Relaxed structures from a DFT study of Hf on Pt's site at the 1/2⟨110⟩ 60° dislocation in Pt (Fm-3m)

They can include metastable forms and reference structures, such as a clean host or a free molecule. Learned potentials proposed many of the starting structures, and made any amorphous part.

The defect in the dipole's cell (HfPt629), relaxed in PBEsol with the first 417 atoms held:
630
Lattice="42.2779 0 -0.6929 1.1936 27.1104 0.6847 0 0 8.3149" pbc="T T T"
Pt 19.886 1.14 -0.294
Pt 40.86 10.074 -0.264
Pt 42.398 12.442 -0.335
Pt 14.929 1.365 -0.198
Pt 28.166 5.28 -0.194
Pt 23.306 5.441 -0.23
Pt 25.012 7.633 -0.173
Pt 39.349 7.726 -0.17
Pt 36.134 9.88 -0.16
Pt 41.211 3.319 -0.053
Pt 37.839 5.403 -0.083
Pt 29.799 7.508 -0.136
Pt 34.577 7.553 -0.115
Pt 31.403 9.778 -0.118
Pt 26.667 9.852 -0.117
Pt 23.578 12.271 -0.046
Pt 20.491 14.74 0.061
Pt 22.11 16.962 0.119
Pt 6.497 8.136 0.16
Pt 19.104 19.406 0.208
Pt 20.867 21.591 0.25
Pt 3.283 10.302 0.276
Pt 22.611 23.738 0.27
Pt 1.832 7.935 0.397
Pt 19.376 26.111 0.375
Pt 3.902 3.552 0.641
Pt 0.425 5.613 0.55
Pt 2.385 1.282 0.67
Pt 5.384 5.79 0.67
Pt 7.409 1.505 0.841
Pt 22.359 1.022 1.047
Pt 17.409 1.259 1.143
Pt 24.053 3.176 1.091
Pt 12.444 1.446 1.191
Pt 19.124 3.394 1.151
Pt 9.064 3.68 1.159
Pt 30.59 5.237 1.244
Pt 25.738 5.352 1.16
Pt 20.866 5.542 1.173
Pt 15.929 5.752 1.247
Pt 27.405 7.556 1.227
Pt 22.625 7.728 1.214
Pt 41.734 7.829 1.162
Pt 38.498 9.97 1.181
Pt 14.135 3.605 1.255
Pt 35.419 5.313 1.308
Pt 40.266 5.507 1.277
Pt 10.762 5.854 1.346
Pt 32.19 7.507 1.269
Pt 36.963 7.631 1.253
Pt 17.899 7.949 1.26
Pt 13.284 8.148 1.343
Pt 29.034 9.793 1.27
Pt 33.769 9.811 1.255
Pt 24.306 9.941 1.27
Pt 19.616 10.17 1.302
Pt 25.925 12.167 1.324
Pt 42.171 1.156 1.377
Pt 8.763 8.133 1.436
Pt 14.958 10.408 1.369
Pt 21.236 12.392 1.36
Pt 16.558 12.638 1.411
Pt 22.828 14.614 1.423
Pt 2.049 26.11 1.411
Pt 7.009 26.345 1.436
Pt 10.299 10.499 1.458
Pt 11.866 12.784 1.473
Pt 18.149 14.861 1.467
Pt 13.451 15.044 1.499
Pt 8.742 15.061 1.545
Pt 19.773 17.083 1.526
Pt 15.062 17.283 1.539
Pt 10.327 17.362 1.539
Pt 7.154 19.589 1.536
Pt 3.893 21.74 1.505
Pt 8.726 21.892 1.52
Pt 5.439 24.047 1.453
Pt 5.625 10.413 1.583
Pt 7.17 12.741 1.56
Pt 4.032 14.919 1.631
Pt 5.595 17.263 1.58
Pt 21.477 19.298 1.577
Pt 2.381 19.417 1.591
Pt 16.719 19.502 1.596
Pt 11.931 19.631 1.558
Pt 13.566 21.857 1.617
Pt 10.327 24.161 1.561
Pt 4.186 8.041 1.68
Pt 0.937 10.184 1.742
Pt 2.468 12.557 1.679
Pt 18.426 21.693 1.653
Pt 20.14 23.853 1.695
Pt 15.229 24.049 1.711
Pt 21.849 25.993 1.715
Pt 11.971 26.372 1.709
Pt 16.908 26.219 1.792
Pt 2.878 5.714 1.933
Pt 1.406 3.435 2.005
Pt 4.893 1.414 2.082
Pt 6.46 3.672 2.175
Pt 42.398 12.442 2.437
Pt 19.886 1.14 2.478
Pt 9.943 1.492 2.474
Pt 21.594 3.28 2.498
Pt 23.306 5.441 2.541
Pt 40.859 10.074 2.507
Pt 14.929 1.365 2.573
Pt 16.637 3.508 2.587
Pt 28.166 5.28 2.577
Pt 18.411 5.65 2.59
Pt 8.079 5.824 2.644
Pt 29.799 7.508 2.636
Pt 25.012 7.633 2.599
Pt 39.349 7.726 2.602
Pt 20.252 7.835 2.617
Pt 36.134 9.88 2.612
Pt 41.211 3.319 2.719
Pt 11.615 3.668 2.662
Pt 37.839 5.403 2.688
Pt 13.394 5.828 2.683
Pt 34.577 7.553 2.657
Pt 15.576 8.061 2.684
Pt 31.403 9.778 2.654
Pt 26.667 9.852 2.654
Pt 21.955 10.049 2.667
Pt 17.285 10.295 2.717
Pt 23.578 12.271 2.726
Pt 11.017 8.177 2.773
Pt 12.629 10.482 2.798
Pt 18.898 12.518 2.77
Pt 14.214 12.732 2.826
Pt 20.491 14.74 2.833
Pt 2.986 23.939 2.84
Pt 4.534 26.236 2.789
Pt 6.497 8.136 2.932
Pt 7.97 10.47 2.898
Pt 9.519 12.784 2.899
Pt 15.803 14.967 2.87
Pt 11.096 15.078 2.904
Pt 22.11 16.962 2.891
Pt 17.423 17.193 2.923
Pt 7.96 17.331 2.938
Pt 12.695 17.344 2.923
Pt 4.767 19.512 2.939
Pt 9.541 19.634 2.925
Pt 6.312 21.83 2.886
Pt 11.142 21.902 2.95
Pt 7.883 24.131 2.87
Pt 9.486 26.403 2.935
Pt 3.283 10.302 3.048
Pt 4.817 12.664 3.001
Pt 6.387 15.004 2.968
Pt 3.231 17.173 3.01
Pt 19.104 19.406 2.98
Pt 14.325 19.58 2.967
Pt 20.867 21.591 3.021
Pt 15.994 21.783 3.035
Pt 22.611 23.738 3.042
Pt 12.779 24.121 3.044
Pt 1.679 14.814 3.077
Pt 17.681 23.958 3.103
Pt 19.376 26.111 3.147
Pt 1.832 7.935 3.169
Pt 14.443 26.308 3.173
Pt 0.425 5.613 3.322
Pt 2.385 1.282 3.441
Pt 3.902 3.552 3.412
Pt 5.385 5.79 3.442
Pt 7.409 1.505 3.613
Pt 22.359 1.022 3.818
Pt 17.409 1.259 3.915
Pt 24.053 3.176 3.863
Pt 19.124 3.394 3.923
Pt 9.064 3.68 3.931
Pt 25.738 5.352 3.931
Pt 20.866 5.543 3.944
Pt 41.734 7.829 3.933
Pt 12.444 1.446 3.963
Pt 14.135 3.605 4.027
Pt 30.59 5.237 4.016
Pt 40.266 5.507 4.048
Pt 15.929 5.752 4.018
Pt 32.19 7.507 4.04
Pt 27.405 7.556 3.998
Pt 36.963 7.631 4.025
Pt 22.625 7.728 3.986
Pt 17.9 7.949 4.032
Pt 29.034 9.793 4.042
Pt 33.769 9.811 4.026
Pt 24.306 9.941 4.042
Pt 38.498 9.97 3.953
Pt 42.171 1.156 4.149
Pt 35.419 5.313 4.079
Pt 10.763 5.854 4.118
Pt 13.284 8.148 4.114
Pt 19.616 10.17 4.074
Pt 14.958 10.408 4.14
Pt 25.925 12.167 4.095
Pt 21.236 12.392 4.132
Pt 8.763 8.133 4.208
Pt 10.299 10.499 4.23
Pt 16.558 12.638 4.183
Pt 11.866 12.784 4.245
Pt 22.828 14.614 4.195
Pt 18.149 14.861 4.239
Pt 5.439 24.047 4.225
Pt 2.049 26.11 4.182
Pt 7.009 26.345 4.208
Pt 7.17 12.741 4.331
Pt 13.451 15.044 4.271
Pt 8.742 15.061 4.316
Pt 19.773 17.083 4.298
Pt 15.062 17.283 4.311
Pt 10.327 17.362 4.311
Pt 21.477 19.298 4.349
Pt 7.153 19.589 4.308
Pt 11.931 19.631 4.33
Pt 3.893 21.74 4.277
Pt 8.726 21.892 4.292
Pt 10.327 24.161 4.332
Pt 5.625 10.413 4.355
Pt 2.468 12.557 4.45
Pt 4.032 14.919 4.403
Pt 5.595 17.263 4.352
Pt 2.381 19.417 4.362
Pt 16.719 19.502 4.367
Pt 18.426 21.693 4.425
Pt 13.566 21.857 4.389
Pt 4.186 8.041 4.452
Pt 0.937 10.184 4.514
Pt 20.14 23.853 4.467
Pt 15.229 24.049 4.482
Pt 21.849 25.992 4.487
Pt 11.971 26.372 4.48
Pt 16.908 26.219 4.564
Pt 2.878 5.714 4.705
Pt 1.406 3.435 4.777
Pt 4.894 1.414 4.854
Pt 6.46 3.672 4.947
Pt 19.886 1.14 5.25
Pt 9.943 1.492 5.246
Pt 42.398 12.442 5.208
Pt 14.929 1.365 5.345
Pt 21.594 3.28 5.27
Pt 28.166 5.28 5.349
Pt 23.306 5.441 5.313
Pt 40.859 10.074 5.279
Pt 16.638 3.508 5.359
Pt 11.615 3.668 5.433
Pt 18.412 5.65 5.362
Pt 8.079 5.824 5.416
Pt 29.799 7.508 5.408
Pt 25.012 7.633 5.37
Pt 34.577 7.553 5.428
Pt 39.349 7.726 5.373
Pt 20.252 7.835 5.389
Pt 31.403 9.778 5.425
Pt 26.667 9.852 5.426
Pt 36.134 9.88 5.384
Pt 21.955 10.049 5.439
Pt 41.211 3.319 5.491
Pt 37.839 5.403 5.46
Pt 13.394 5.828 5.455
Pt 15.576 8.061 5.456
Pt 11.017 8.177 5.545
Pt 17.285 10.295 5.489
Pt 23.578 12.271 5.498
Pt 18.898 12.518 5.542
Pt 12.629 10.482 5.569
Pt 14.214 12.732 5.597
Pt 20.491 14.74 5.604
Pt 15.803 14.967 5.641
Pt 2.986 23.939 5.612
Pt 7.883 24.131 5.642
Pt 4.534 26.236 5.56
Pt 6.497 8.136 5.703
Pt 7.97 10.47 5.67
Pt 9.519 12.784 5.67
Pt 6.387 15.004 5.739
Pt 11.096 15.078 5.675
Pt 22.11 16.962 5.663
Pt 17.423 17.193 5.695
Pt 7.96 17.331 5.71
Pt 12.695 17.344 5.695
Pt 4.767 19.512 5.711
Pt 9.541 19.634 5.697
Pt 14.325 19.58 5.739
Pt 6.312 21.83 5.658
Pt 11.142 21.902 5.722
Pt 9.486 26.403 5.706
Pt 3.283 10.302 5.819
Pt 4.817 12.664 5.772
Pt 1.679 14.814 5.848
Pt 3.231 17.173 5.782
Pt 19.104 19.406 5.751
Pt 20.867 21.591 5.793
Pt 15.994 21.783 5.807
Pt 22.61 23.738 5.813
Pt 12.779 24.121 5.815
Pt 1.832 7.935 5.94
Pt 17.68 23.958 5.875
Pt 19.376 26.111 5.919
Pt 14.443 26.308 5.944
Pt 0.425 5.613 6.093
Pt 2.385 1.282 6.213
Pt 3.902 3.552 6.184
Pt 5.385 5.79 6.213
Pt 7.409 1.505 6.384
Pt 22.359 1.022 6.59
Pt 24.053 3.176 6.634
Pt 17.409 1.259 6.687
Pt 12.444 1.446 6.735
Pt 19.124 3.394 6.695
Pt 9.064 3.68 6.702
Pt 25.738 5.352 6.703
Pt 20.866 5.543 6.716
Pt 41.734 7.829 6.705
Pt 38.498 9.97 6.725
Pt 14.135 3.605 6.798
Pt 30.59 5.237 6.788
Pt 40.266 5.507 6.82
Pt 15.929 5.752 6.79
Pt 32.19 7.507 6.812
Pt 27.405 7.556 6.77
Pt 36.963 7.631 6.797
Pt 22.625 7.728 6.758
Pt 17.9 7.949 6.803
Pt 29.034 9.793 6.814
Pt 33.769 9.811 6.798
Pt 24.306 9.941 6.814
Pt 19.616 10.17 6.846
Pt 42.171 1.156 6.921
Pt 35.419 5.313 6.851
Pt 10.762 5.854 6.889
Pt 13.284 8.148 6.886
Pt 14.958 10.408 6.912
Pt 25.925 12.167 6.867
Pt 21.236 12.392 6.904
Pt 8.763 8.133 6.98
Pt 10.299 10.499 7.002
Pt 16.558 12.638 6.954
Pt 11.866 12.784 7.017
Pt 22.828 14.614 6.966
Pt 18.149 14.861 7.011
Pt 13.451 15.044 7.042
Pt 3.893 21.74 7.048
Pt 5.439 24.047 6.996
Pt 2.049 26.11 6.954
Pt 7.009 26.345 6.979
Pt 5.625 10.413 7.126
Pt 7.17 12.741 7.103
Pt 8.742 15.061 7.088
Pt 19.773 17.083 7.07
Pt 5.595 17.263 7.123
Pt 15.062 17.283 7.083
Pt 10.327 17.362 7.083
Pt 21.477 19.298 7.12
Pt 2.381 19.417 7.134
Pt 16.719 19.502 7.139
Pt 7.153 19.589 7.08
Pt 11.931 19.631 7.101
Pt 8.726 21.892 7.063
Pt 10.327 24.161 7.104
Pt 4.186 8.041 7.224
Pt 2.468 12.557 7.222
Pt 4.032 14.919 7.174
Pt 18.426 21.693 7.196
Pt 13.566 21.857 7.16
Pt 20.14 23.853 7.239
Pt 0.937 10.184 7.286
Pt 15.229 24.049 7.254
Pt 21.849 25.992 7.259
Pt 16.908 26.219 7.336
Pt 11.971 26.372 7.252
Pt 1.406 3.435 7.549
Pt 2.878 5.714 7.477
Pt 4.893 1.414 7.625
Pt 6.46 3.672 7.718
Pt 9.943 1.492 8.018
Pt 21.594 3.28 8.042
Pt 16.637 3.508 8.131
Pt 18.411 5.65 8.134
Pt 11.615 3.668 8.205
Pt 8.079 5.824 8.187
Pt 13.393 5.828 8.227
Pt 20.252 7.835 8.16
Pt 15.576 8.061 8.227
Pt 21.955 10.049 8.211
Pt 11.017 8.177 8.317
Pt 17.285 10.295 8.261
Pt 12.629 10.482 8.341
Pt 18.898 12.518 8.314
Pt 4.533 26.236 8.332
Pt 7.97 10.47 8.442
Pt 14.214 12.732 8.369
Pt 9.519 12.784 8.442
Pt 15.803 14.967 8.413
Pt 11.096 15.078 8.447
Pt 6.312 21.83 8.429
Pt 2.986 23.939 8.384
Pt 7.883 24.131 8.414
Pt 4.817 12.664 8.544
Pt 6.387 15.004 8.511
Pt 17.423 17.193 8.467
Pt 7.96 17.331 8.482
Pt 12.695 17.344 8.467
Pt 4.767 19.512 8.483
Pt 9.541 19.634 8.468
Pt 14.325 19.58 8.511
Pt 11.142 21.902 8.493
Pt 9.485 26.403 8.478
Pt 1.679 14.814 8.62
Pt 3.231 17.173 8.554
Pt 15.994 21.783 8.578
Pt 17.68 23.958 8.647
Pt 12.779 24.121 8.587
Pt 14.443 26.308 8.716
Pt 24.825 0.913 -0.367
Pt 29.758 0.781 -0.297
Pt 26.5 3.088 -0.288
Pt 39.263 14.588 -0.259
Pt 37.699 12.223 -0.211
Pt 31.405 2.985 -0.144
Pt 33.006 5.252 -0.098
Pt 28.276 12.091 -0.077
Pt 32.986 12.078 -0.123
Pt 29.858 14.345 -0.05
Pt 34.561 14.394 -0.14
Pt 34.728 0.807 -0.024
Pt 39.689 1.029 0.013
Pt 36.296 3.1 -0.032
Pt 25.169 14.496 0.011
Pt 31.43 16.624 -0.034
Pt 32.951 19.001 0.014
Pt 26.768 16.728 0.057
Pt 28.439 18.992 0.091
Pt 31.023 21.277 0.098
Pt 23.827 19.184 0.164
Pt 25.812 21.385 0.177
Pt 27.615 23.529 0.177
Pt 32.69 23.469 0.241
Pt 29.3 25.693 0.239
Pt 24.327 25.874 0.28
Pt 34.324 25.655 0.558
Pt 36.254 21.357 0.681
Pt 39.34 25.854 0.747
Pt 37.791 23.585 0.754
Pt 42.793 23.823 0.778
Pt 41.296 21.532 0.86
Pt 27.284 0.828 1.022
Pt 39.896 19.214 1.021
Pt 28.946 3.026 1.145
Pt 40.051 12.329 1.114
Pt 41.609 14.704 1.062
Pt 38.447 16.841 1.147
Pt 32.238 0.752 1.247
Pt 35.343 12.131 1.224
Pt 36.916 14.469 1.193
Pt 33.849 3.013 1.319
Pt 30.631 12.057 1.291
Pt 32.21 14.347 1.297
Pt 33.766 16.645 1.299
Pt 35.233 18.986 1.272
Pt 37.197 0.904 1.399
Pt 38.747 3.202 1.353
Pt 27.512 14.404 1.369
Pt 29.098 16.651 1.4
Pt 30.699 18.949 1.441
Pt 24.441 16.838 1.477
Pt 26.147 19.075 1.515
Pt 28.312 21.307 1.526
Pt 33.569 21.29 1.519
Pt 30.127 23.471 1.546
Pt 23.314 21.483 1.602
Pt 25.095 23.625 1.608
Pt 26.806 25.765 1.627
Pt 0.869 17.071 1.684
Pt 31.773 25.686 1.721
Pt 35.218 23.467 1.987
Pt 36.819 25.725 2.091
Pt 41.832 25.981 2.122
Pt 38.829 21.431 2.232
Pt 40.31 23.7 2.178
Pt 42.276 19.315 2.332
Pt 24.823 0.912 2.405
Pt 40.793 16.962 2.45
Pt 29.736 0.806 2.476
Pt 26.499 3.087 2.484
Pt 39.264 14.586 2.512
Pt 37.542 19.102 2.517
Pt 31.405 2.989 2.63
Pt 32.985 12.075 2.65
Pt 37.7 12.219 2.561
Pt 34.564 14.378 2.636
Pt 36.108 16.721 2.611
Pt 34.718 0.796 2.746
Pt 36.293 3.094 2.738
Pt 33.006 5.251 2.673
Pt 28.276 12.092 2.695
Pt 29.861 14.35 2.722
Pt 31.432 16.629 2.739
Pt 39.682 1.029 2.781
Pt 25.169 14.496 2.783
Pt 26.768 16.728 2.828
Pt 32.964 18.984 2.778
Pt 28.435 18.987 2.863
Pt 23.825 19.182 2.937
Pt 30.927 21.278 2.877
Pt 1.465 21.638 2.911
Pt 25.773 21.38 2.953
Pt 27.592 23.524 2.951
Pt 32.635 23.471 3.021
Pt 29.281 25.69 3.012
Pt 24.324 25.873 3.052
Pt 34.299 25.643 3.33
Pt 36.311 21.355 3.465
Pt 37.81 23.587 3.525
Pt 42.8 23.826 3.548
Pt 39.337 25.856 3.514
Pt 41.318 21.533 3.626
Pt 27.283 0.829 3.798
Pt 41.609 14.704 3.834
Pt 39.899 19.212 3.788
Pt 28.946 3.027 3.922
Pt 40.051 12.33 3.887
Pt 38.449 16.84 3.917
Pt 32.244 0.75 4.017
Pt 35.343 12.13 3.999
Pt 36.918 14.467 3.959
Pt 35.233 19.005 4.046
Pt 33.85 3.012 4.09
Pt 38.749 3.205 4.123
Pt 30.631 12.059 4.062
Pt 27.513 14.404 4.141
Pt 32.21 14.35 4.068
Pt 33.766 16.655 4.067
Pt 37.205 0.909 4.17
Pt 29.098 16.651 4.172
Pt 24.441 16.838 4.249
Pt 30.7 18.952 4.207
Pt 26.147 19.075 4.289
Pt 28.326 21.308 4.293
Pt 33.635 21.322 4.323
Pt 30.128 23.468 4.329
Pt 23.318 21.483 4.38
Pt 25.097 23.625 4.385
Pt 26.805 25.765 4.4
Pt 0.87 17.071 4.456
Pt 31.762 25.698 4.468
Pt 35.265 23.479 4.752
Pt 40.325 23.708 4.947
Pt 36.84 25.734 4.862
Pt 41.838 25.985 4.892
Pt 38.872 21.433 4.994
Pt 42.274 19.318 5.105
Pt 24.825 0.913 5.177
Pt 40.793 16.963 5.222
Pt 29.758 0.781 5.254
Pt 26.499 3.088 5.256
Pt 37.7 12.222 5.334
Pt 39.263 14.587 5.285
Pt 37.549 19.105 5.286
Pt 31.406 2.985 5.401
Pt 33.006 5.252 5.444
Pt 32.986 12.079 5.421
Pt 34.562 14.394 5.406
Pt 36.11 16.715 5.374
Pt 34.736 0.809 5.517
Pt 36.298 3.101 5.508
Pt 28.276 12.092 5.466
Pt 29.86 14.349 5.493
Pt 31.431 16.633 5.511
Pt 32.961 19.009 5.536
Pt 39.694 1.035 5.551
Pt 25.169 14.497 5.555
Pt 26.768 16.729 5.6
Pt 28.438 18.991 5.634
Pt 31.069 21.282 5.648
Pt 23.828 19.185 5.709
Pt 25.823 21.386 5.727
Pt 1.468 21.638 5.686
Pt 27.617 23.529 5.724
Pt 32.683 23.483 5.8
Pt 29.297 25.693 5.786
Pt 24.327 25.874 5.825
Pt 34.335 25.657 6.099
Pt 36.345 21.351 6.247
Pt 37.823 23.594 6.298
Pt 42.799 23.824 6.322
Pt 39.354 25.864 6.286
Pt 41.304 21.533 6.405
Pt 27.289 0.83 6.568
Pt 41.609 14.704 6.605
Pt 39.896 19.214 6.565
Pt 28.95 3.023 6.69
Pt 40.051 12.33 6.658
Pt 36.915 14.474 6.734
Pt 38.446 16.843 6.689
Pt 32.254 0.751 6.789
Pt 30.631 12.058 6.833
Pt 35.343 12.136 6.769
Pt 32.21 14.353 6.839
Pt 33.762 16.672 6.84
Pt 35.246 18.999 6.811
Pt 37.227 0.928 6.942
Pt 33.853 3.016 6.862
Pt 38.753 3.207 6.896
Pt 27.513 14.404 6.912
Pt 29.099 16.654 6.944
Pt 24.441 16.838 7.021
Pt 30.702 18.954 6.977
Pt 26.15 19.075 7.06
Pt 28.396 21.313 7.064
Hf 33.662 21.291 7.078
Pt 23.33 21.486 7.147
Pt 30.148 23.472 7.095
Pt 0.869 17.071 7.227
Pt 25.106 23.628 7.153
Pt 26.813 25.768 7.171
Pt 31.803 25.663 7.256
Pt 35.268 23.487 7.524
Pt 36.874 25.768 7.635
Pt 40.313 23.704 7.721
Pt 41.838 25.983 7.666
Pt 38.827 21.433 7.78
Pt 42.273 19.317 7.878
Pt 40.792 16.963 7.993
Pt 37.542 19.099 8.066
Pt 36.107 16.716 8.155
Pt 1.463 21.637 8.457
